1. α-Al2O3 in R-3c, F on O's site next to N on O's site, charge +1, spin 1/2, about C1 symmetry, nucleus: Al with 5 O at 1.82 to 2.03 Å and 1 N at 2.10 Å, 2.1 Å from the atom with the most spin: PBEsol on HSE06 geometries aluminum-27 nuclear quadrupole coupling eQV_zz/h 3.33 MHz, spin density integrated over the atom's Voronoi cell 0.018 electrons
2. In-Ga-Zn oxide (amorphous, 1:4:1 metal atomic ratio), O atom (bonded to 1 In, 2 Ga and 1 Zn; to 1 In and 2 Ga without the defect; 3.41 Å from the defect) at an O vacancy (charge 0; the missing O was bonded to 1 Ga and 2 Zn; nearest metals Zn at 1.5 Å, Ga at 1.7 Å, Zn at 1.9 Å, Ga at 3.2 Å and In at 3.6 Å): r²SCAN (remark: not checked against measurements; a learned potential made the glass; includes a lasting rearrangement of the glass; with the core hole its sign may differ) initial-state contribution to the O 1s binding energy shift from the average over O atoms in the defect-free film 0.60 eV, initial-state ΔBE(O 1s) vs. the same atom without the defect 0.40 eV